compound; system; theory; remark; ⁷⁵As NQCC [MHz]; atomic spin population (Voronoi partitioning) [electrons]
zinc blende GaAs; complex of a missing arsenic atom and a substitutional beryllium impurity at the gallium site, charge -1, spin 1/2, about Cs symmetry, nucleus: As with 4 Ga at 2.45 to 2.49 Å, 2.49 Å from the atom with the most spin; r²SCAN on HSE06 geometries; this charge is never the stable one; 22.8; 0.056